DFT results

Crystal	Case	Method	Remark	Result
gas-phase unimolecular decomposition of the ZrCl₃(OSiH₃) cation to the ZrCl₃ cation and neutral SiH₃O	-	ωB97M-V//ωB97X-D3(BJ)	not checked against measurements	dissociation energy at 0 K 2.66 eV
(0001)-oriented α-phase Al₂O₃ (initially adsorbate-free) with 2 Br substituted per O removed, at 0.7 O removed per nm²	A = 1.37 nm² per surface cell	r2SCAN+rVV10	-	number of broken back bonds in the cell 0.0
unsupported (110) slab of rutile TiO₂ (space group P42/mnm) containing 4 cation layers	2×1 supercell, 1 H₂O adsorbed on each surface per 38 Å² cell	r2SCAN+rVV10	not checked against measurements; sensitive to the arrangement of H	magnitude of the difference between its faces' vacuum levels 0.01 eV; change in ionisation energy from the bare film (from the bulk band edge, mean of both faces) -1.12 eV
gas-phase reaction Al(tBu)3 + HF → Al(tBu)2F + isobutane	-	transition-state theory on ωB97M-V//PBE0-D3(BJ)	not checked against measurements; the reactants first form a complex; the barrier from the reactants' complex may be much higher	log10 of the rate per molecule in s⁻¹ under 100 Pa of the co-reactant (200 °C) 5.8; log10 of the rate per molecule in s⁻¹ under 100 Pa of the co-reactant (300 °C) 5.3; log10 of the rate per molecule in s⁻¹ under 100 Pa of the co-reactant (400 °C) 4.9
perovskite-phase SrTiO₃ with Ba occupying 4 of the Sr sites in 8 formula units	one quasi-random cell, (001) film at -3% biaxial strain, space group P42mc, pseudocubic axes a ≤ b	r2SCAN+rVV10	not checked against measurements; for one orientation of the dopants; omits the quantum motion that keeps real SrTiO3 non-polar; includes local shifts around the defects	mean polar displacement of Ti along a 0.000 Å; mean polar displacement of Ti along b 0.000 Å; mean polar displacement of Ti along c 0.230 Å
TaF₅ adsorbed on the hydroxylated monoclinic HfO₂ (1̄11) surface (2.3 terminal OH/nm² and 2.3 bridging OH/nm²)	intact molecule, surface coverage 0.76 nm^-2	r2SCAN+rVV10	partly dissociated, with a bond stretched by over 18%; distant slab atoms move, so it may depend on the cell's size; a bond of the surface opens	deformation energy of the surface 3.00 eV; deformation energy of the adsorbate 4.13 eV; interaction energy of the deformed adsorbate and surface -10.79 eV; nonlocal dispersion term of the adsorption energy -0.51 eV; zero-point energy change on adsorption 0.05 eV; highest harmonic wavenumber of the adsorbate 680 cm-1
gaseous GaH(OMe)	name: hydrido(methoxo)gallium	ωB97M-V//ωB97X-D3(BJ)	-	Ga 4p share of the extra electron's orbital in the relaxed anion 45 %; Ga 4s share of the extra electron's orbital in the relaxed anion 28 %; H 1s share of the extra electron's orbital in the relaxed anion 20 %; root-mean-square radius of the extra electron's orbital in the relaxed anion 2.0 Å
amorphous HfOF2	ligand transfer F* + AlCl(CH3)2 → CH3* + AlFCl(CH3), which hands CH3 to a top Hf atom (originally bonded to 6 F), 1.39 nm² cell	r2SCAN+rVV10	one site of one small amorphous model	zero-point correction to the activation barrier (from the adsorbed state) 0.00 eV; zero-point correction to the transition-state energy (relative to the separated reactants) 0.05 eV; zero-point correction to the adsorption energy before reaction 0.05 eV; zero-point correction to the reaction energy (from the separated reactants to the separated products) -0.02 eV
F substituting for O at a (112̄0)-oriented 180° domain wall in R3c LiNbO₃	Y-type domain wall, defect charge +1, position (0.25, 0.625, 0.875) referred to the paraelectric parent's rhombohedral cell, one defect per 82 Å² in the wall plane	r2SCAN on r2SCAN+rVV10 geometries	not checked against measurements; uncorrected for its images' field, which can attract the wall	barrier for the wall to step through the defect (easier direction) 0.086 eV; barrier for the wall to step through the defect (harder direction) 0.219 eV; highest overall climb for the wall to pass the defect (easier direction) 0.268 eV; highest overall climb for the wall to pass the defect (harder direction) 0.286 eV
non-crystalline In–Ga–Zn oxide with [In]:[Ga]:[Zn] = 1:1:2	O atom (bonded to 2 Ga and 1 Zn at 1.82 to 1.95 Å), pristine, quenched model 1	LAK on r2SCAN geometries	such values missed their lab check; a learned potential made the glass	quadrupole coupling C_Q of ¹⁷O 4.49 MHz
Al at the Σ3 CSL twist boundary on the (110) plane of bcc Mo	replacing Mo, 2.37 solute atoms per nm²	r2SCAN + Landauer transport	this method missed its lab check on pure metals' clean boundaries; the solute hardly binds there; the solute's site lies off the boundary plane; may not be converged	specific resistance added to the clean boundary's 0.189 fΩ m²; specific resistance 0.949 fΩ m²; mean electron reflection probability 52.3 %; Landauer conductance per area 0.5515 ×10¹⁵ S/m²
a shorted capacitor of tetragonal (P4mm) PbTiO3 (001) between Pd(001) electrodes	17 cation planes thick, ending in TiO2, fcc Pd strained to fit the film, abrupt single-domain model, at the interface that the polarization points away from	r2SCAN+rVV10	not checked against measurements	distance from the film's outermost cations to the electrode's first plane 2.34 Å; buckling of the electrode's first plane 0.00 Å; Bader charge of the nearer half of the electrode 1.60 e/nm²; mean Bader charge of the film's outermost O -1.13 e; greatest height of the film's O beyond its outermost cations 0.27 Å
dissociation of adsorbed CH₃CH₂CH₃ into adsorbed CH₃CH₂CH₂ and adsorbed H on the Ru/Si-terminated (110) surface of CsCl-type RuSi	-	harmonic transition-state theory on RPBE//rev-vdW-DF2	the reactant is unbound in this method, so this means little	log10 of the forward rate constant in s⁻¹ (200 °C) -1.8; log10 of the forward rate constant in s⁻¹ (300 °C) 0.5; log10 of the forward rate constant in s⁻¹ (400 °C) 2.2
bare Ru(0001)	bis(ethylcyclopentadienyl)ruthenium adsorbed on a full inhibitor layer of 1,2-ethanedithiol (bound by ethanedithiol → C2H5S2* + ½ H2; 3.2 per nm²), 1.57 nm² cell	optB88-vdW//r2SCAN+rVV10	not checked against measurements	molecular adsorption energy (negative if bound) -0.89 eV
zincite (zinc monoxide)	In_Zn–V_Zn, charge +1, spin 1, about Cs symmetry, nucleus: Zn with 4 O at 1.94 to 2.00 Å, 2.0 Å from the atom with the most spin, mean of 2 alike, the higher in isotropic coupling's size of 2 such	r2SCAN on HSE06 geometries	the isotropic part lacks core polarization	isotropic ⁶⁷Zn hyperfine coupling a -10.7 MHz; axial ⁶⁷Zn hyperfine coupling b (A∥ = a + 2b) -1.24 MHz
clean W(110)	one impact of a neutral 25 eV Ar atom, incident at 90° to the surface plane, undeflected path 0.87 and 0.84 Å from W atoms at the top and 2.1 Å below it, respectively, target temperature 0 K, depth increasing inward from the highest host atom	r2SCAN molecular dynamics	one trajectory, not a mean	kinetic energy of the slab (at 36.6 fs) 6.48 eV; kinetic energy of the slab (at 45.7 fs) 7.19 eV; kinetic energy of the slab (at 62.5 fs) 4.74 eV; kinetic energy of the slab (at 77.8 fs) 4.54 eV; kinetic energy of the slab (at 85.4 fs) 4.52 eV; kinetic energy of the slab (at 100.5 fs) 3.27 eV